{"formula": "the reaction MoO(OH)Cl2* → MoO2Cl2* + H* on Mo(111)", "xc": "harmonic transition-state theory on rev-vdW-DF2", "remark": "this method missed its lab check on barriers", "log10(kf/s⁻¹) at 200 °C": 5.0, "log10(kf/s⁻¹) at 300 °C": 6.4, "log10(kf/s⁻¹) at 400 °C": 7.3, "common logarithm of the rate constant of the back reaction in s⁻¹ per site, at 300 °C and unit coverages": 0.7}
{"formula": "the reaction Ru(dmbd)(CO)3* → Ru(CH3C(CH)C(CH2)CH3)(CO)3* + H* on Ru(0001) precovered with 7.5 H per nm²", "case": "1.59 nm² cell, dmbd: 2,3-dimethylbutadiene", "xc": "harmonic transition-state theory on rev-vdW-DF2", "remark": "this method missed its lab check on clean surfaces' barriers; a ligand is bound by another atom than usual; DFT didn't follow the whole path; may be too fast, as any rise to the separated fragments isn't counted", "log10(kf/s⁻¹) at 200 °C": 10.7, "log10(kf/s⁻¹) at 300 °C": 11.2, "log10(kf/s⁻¹) at 400 °C": 11.6}
{"formula": "reaction Rh(EtCp)(chd)* + H* → Rh(chd)* + EtCpH* on Rh(111)", "case": "EtCpH: 1-ethylcyclopentadiene, chd: 1,3-cyclohexadiene", "xc": "harmonic transition-state theory on r²SCAN+rVV10//rev-vdW-DF2", "remark": "the same calculation in rev-vdW-DF2 missed its lab check on barriers; the path may rise further; only an estimate, as no saddle converged; the slab's lower magnetic state isn't used", "log10 of the forward rate constant in site⁻¹ s⁻¹ at 200 °C and unit coverages": 5.6, "log10 of the forward rate constant in site⁻¹ s⁻¹ at 300 °C and unit coverages": 6.8, "log10 of the forward rate constant in site⁻¹ s⁻¹ at 400 °C and unit coverages": 7.7, "common logarithm of the rate constant of the back reaction in s⁻¹ per site, at 300 °C and unit coverages": -5.2}
{"formula": "dissociation of adsorbed AlH3Cl into adsorbed AlH3 and Cl on Ir(111)", "xc": "harmonic transition-state theory on rev-vdW-DF2", "remark": "this method missed its lab check on barriers; a bond is so stretched that an adsorbate may be little more than its pieces; the barrier may be far too high, as the path may not begin at the reactant's lowest pose", "log10(kf/s⁻¹) at 200 °C": -1.2, "log10(kf/s⁻¹) at 300 °C": 1.2, "log10(kf/s⁻¹) at 400 °C": 2.9, "common logarithm of the rate constant of the back reaction in s⁻¹ per site, at 300 °C and unit coverages": 10.3}